Computed values

| formula | space group | system | theory | result | experiment |
|---|---|---|---|---|---|
| wurtzite LiF | P6$_3$mc | - | PBE | lowest zone-center optical phonon frequency (negative if imaginary) 143.5 cm⁻¹; orientationally averaged electronic relative permittivity ε$_r$,∞ 1.869; directionally averaged long-wavelength refractive index 1.367; birefringence n$_∥$ − n$_⊥$ relative to the optic axis 0.007 | LiF (Fm-3m): refractive index = 1.392 (single crystal, average index); LiF (cubic, Fm-3m): electronic permittivity = 1.9 |
| hexagonal NiSb | - | uniaxially strained by -1% along [0001] | LDA | lowest zone-center optical phonon frequency (negative if imaginary) 136.3 cm⁻¹ | - |
| ZnIn2Se4 | I-4 | +1.5% biaxial strain in the (001) plane | PBEsol | lowest zone-center optical phonon frequency (negative if imaginary) 65.49 cm⁻¹ | - |
| InN | F$\bar{4}$3m | uniaxially strained by +2% along [111] | LDA | lowest zone-center optical phonon frequency (negative if imaginary) 459.0 cm⁻¹ | - |
| ordered TiSi$_{0.5}$Ge$_{0.5}$ | P2/m | (001) biaxial strain, ε = -1.5% | PBEsol | lowest zone-center optical phonon frequency (negative if imaginary) 113.1 cm⁻¹ | - |
| Li$_2$PdH$_4$ | I4/mmm | - | PBE | lowest zone-center optical phonon frequency (negative if imaginary) 203.5 cm⁻¹; orientationally averaged electronic relative permittivity ε$_r$,∞ 4.794 | - |
| SrAl$_2$HfO$_6$ | I$\bar{4}$2m | - | SevenNet-0 (machine-learned potential) | lowest zone-center optical phonon frequency (negative if imaginary) -220.1 cm⁻¹ | - |
| Th$_2$SbN$_2$ | I4/mmm | (001) biaxial strain, ε = -2% | CHGNet 0.3.0 (machine-learned potential) | lowest zone-center optical phonon frequency (negative if imaginary) 47.92 cm⁻¹ | - |
| wurtzite AlN | P63mc | +2% uniaxial strain along [0001], other dimensions held | PET-OMat-S (machine-learned potential) | lowest zone-center optical phonon frequency (negative if imaginary) 234.8 cm⁻¹ | - |
| Mn$_2$CoCuSb$_2$ | R3m | - | PET-OMat-S (machine-learned potential) | lowest zone-center optical phonon frequency (negative if imaginary) 82.48 cm⁻¹ | - |
| HgSnGeO | R3m | - | SevenNet-l3i5 (machine-learned potential) | lowest zone-center optical phonon frequency (negative if imaginary) 20.87 cm⁻¹ | - |
| KZnP | P6$_3$/mmc | - | PBE | lowest zone-center optical phonon frequency (negative if imaginary) 55.56 cm⁻¹ | - |